We ran hybrid DFT (HSE06) on BaCaPb4 [Pnma] (ε_biax = +3% in the (010) plane) and found that its density of states within about 0.4 eV of the Fermi energy is 0.439 states/eV per atom and its mean biaxial stress (tension positive) is 1.443 GPa.
When Ba2Zn7Al [P-4m2] is calculated with DFT (r2SCAN), the lattice parameter a is 4.443 Å, the c-axis length is 11.20 Å, the ρ is 5.700 g/cc and the average nearest-neighbor distance is 2.777 Å.
When GaAsS4 [I-4] is calculated with HISS+SOC, the bulk modulus B_0 is 23 GPa.
We ran hybrid DFT (HSE06) on RbKCu4Cl4I2 [Pm] (+4.5% biaxial strain in the (100) plane) and found that its V/N is 29.1 Å^3/atom.
We ran PET-OMat-S (machine-learned potential) on V4Pd4AgAu3 [C2] and found that its ΔE_f is -0.12 eV/atom.
We ran DFT (r2SCAN) on NaRuBiSbO6 [R3] (+1.2% biaxial strain in the (0001) plane) and found that its out-of-plane strain ε_⊥ for the (0001) orientation is -1.389 %.
We ran DFT (r2SCAN) on ScIn2BN4 [R3m] and found that its V/N is 13.1 Å^3/atom.
When Co5Al7 [Amm2] is calculated with GAM, the density of states within about 0.4 eV of the Fermi energy is 0.852 states/eV per atom, the near-E_F spin polarization is -43.23 % and the maximum local spin moment is 1.194 Bohr magnetons.
When CuAu-ordered Ga2PAs [P-4m2] (ε_biax = -1% in the (001) plane) is calculated with DFT-PBEsol (remark: doubtful), the zero-frequency electronic refractive index (directional average) is 3.474.
When silver gallium diselenide [P-4m2] is calculated with DFT-PBEsol, the bulk modulus B_0 is 62 GPa. Experiment gives AgGaSe2 (chalcopyrite, I-42d) a bulk modulus of 59.8 GPa.
We ran DFT (r2SCAN) on Pd12AuIn3 [P4/mmm] and found that its 589 nm reflectivity is 61.06 %, its real refractive index (589 nm) is 2.381, its k at 589 nm is 3.609, its real refractive index (193 nm) is 1.228 and its k at 193 nm is 1.445.
When Ag2CaSiS4 [Pmn21] is calculated with SevenNet-0 (machine-learned potential), the V/N is 23.8 Å^3/atom.
When Nb3HfO8 [Pmmm] (cell parameters taken from Nb3VO8) is calculated with DFT-PBEsol, the density of states within about 0.4 eV of the Fermi energy is 0.422 states/eV per atom.
We ran DFT-PBEsol on NaMoIn2F6 [I4/mmm] and found that its calculated bandgap energy is 0.62 eV.
We ran PBEsol+U on LiUO3 [R-3c] and found that its magnetic moment per atom is 0.20 μB per atom.
When TiPd6Bi [P4/mmm] is calculated with DFT (LDA), the density of states within about 0.2 eV of the Fermi energy is 0.516 states/eV per atom.
We ran SevenNet-0 (machine-learned potential) on Mo15Co [Pm-3m] (uniaxial strain ∥ [111]: -0.75%) and found that its V/N is 15.6 Å^3/atom.
When Mg5Hg2Se7 [R3m] is calculated with PET-OMat-S (machine-learned potential), the minimum optical phonon frequency ω_min at the Γ point (imaginary modes negative) is 17.56 cm-1.
We ran DFT (LDA) on MgZn3S3Te [R3m] (remark: doubtful: the gap is so narrow that the bands may be crossed or inverted) and found that its calculated bandgap energy is 0.04 eV.
When MgCu2TiSe4 [I-4] (cell parameters taken from MgCu2TiS4) is calculated with DFT (r2SCAN) (remark: doubtful), the direction-averaged hole mass m_h (harmonic mean) is 1.436 mₑ.
We ran rVV10 on Ge3H12AlN [R3m] and found that its minimum optical phonon frequency ω_min at the Γ point (imaginary modes negative) is -50.84 cm-1.
When BaSr2CaMg4Co4Cd8 [I4/mmm] is calculated with MACE-MPA-0 (machine-learned potential) (remark: without LO-TO splitting), the highest Γ-point phonon frequency is 332 cm-1.
When LiAgSr2Te2F2 [P-4m2] is calculated with DD-r2SCANH, the calculated direct band gap is 3.574 eV.
When potassium hexaiodotellurate [R-3] is calculated with rVV10, the Voigt–Reuss–Hill shear modulus is 3.83 GPa, the VRH-averaged elastic modulus E is 10.62 GPa, the single-crystal elastic constant C11 is 21.38 GPa, the single-crystal elastic constant C12 is 12.77 GPa and the single-crystal elastic constant C13 is 12.93 GPa.
We ran PET-OMat-S (machine-learned potential) on Sc4RhCu2In [R-3m] and found that its single-crystal elastic constant C44 is 34.45 GPa, its isotropic Poisson ratio (VRH) is 0.322, its longitudinal acoustic velocity (polycrystalline average) is 4.865 km/s, its S-wave velocity of the polycrystalline material is 2.493 km/s and its Debye temperature from elastic constants is 314.1 K.
We ran DFT (LDA) on Zn3SSe2 [P3m1] (remark: doubtful: it includes the strain energy of another functional's geometry) and found that its ΔE_f is -0.66 eV/atom.
We ran r2SCAN-L on Ti3VC2P2 [P-3m1] (uniaxial strain ∥ [0001]: +2.4%) and found that its calculated bandgap energy is 0.00 eV.
We ran DFT (r2SCAN) on LuPt7 [Fm-3m] (remark: doubtful) and found that its density of states within about 0.2 eV of the Fermi energy is 0.954 states/eV per atom.
When Au2CuAlTe4 [P1] is calculated with DFT (r2SCAN), the V/N is 28.6 Å^3/atom.
When Zn2GeVAs4 [I-42m] (cell parameters taken from Zn2GeSiAs4) is calculated with DFT (r2SCAN), the density of states within about 0.2 eV of the Fermi energy is 0.139 states/eV per atom, the near-E_F spin polarization is 71.11 % and the maximum local spin moment is 1.271 Bohr magnetons.
We ran TM on AuBiS [P1] (cell parameters taken from CuBiS) and found that its density of states within about 0.2 eV of the Fermi energy is 0.063 states/eV per atom.
When TiTa2SiC4 [R3m] is calculated with DFT (r2SCAN), the calculated bandgap energy is 0.00 eV.